Simulation summary

boron-doped TiO2 anatase with interstitial hydrogen (1 B in place of Ti and 1 H_int in 16 formula units), lowest arrangement found, stress-free, space group P1, the ideal anatase cell's axes a ≤ b / DFT-PBEsol (remark: not checked against measurements; includes local shifts around the defects) / average polar shift of Ti in the a direction: 0.007 Å / mean polar off-centring of titanium along the b axis: 0.010 Å / average polar shift of Ti in the c direction: 0.006 Å / ionic polarisation using formal charges: 12.9 μC cm⁻²
perovskite CaTiO3 with 1 Pb for Ca in 8 formula units, stress-free, space group Pm, pseudocubic axes a ≤ b ≤ c / r2SCAN+rVV10 (remark: not checked against measurements; the perovskite cell's tilts and polarity may come from its cation order; includes local shifts around the defects) / average polar shift of Ti in the a direction: 0.000 Å / mean polar off-centring of titanium along the b axis: 0.044 Å / average polar shift of Ti in the c direction: 0.048 Å
Gd/F co-substituted rutile TiO2 (1 Ti-site Gd and 1 O-site F per 16 f.u.), lowest arrangement found, stress-free, space group Cm, the ideal rutile cell's axes a ≤ b / DFT (LDA) (remark: not checked against measurements; the rutile cell can't hold a distortion that may lower it; undoped rutile TiO2 comes out much too soft; includes local shifts around the defects) / average polar shift of Ti in the a direction: 0.025 Å / mean polar off-centring of titanium along the b axis: 0.008 Å / average polar shift of Ti in the c direction: 0.000 Å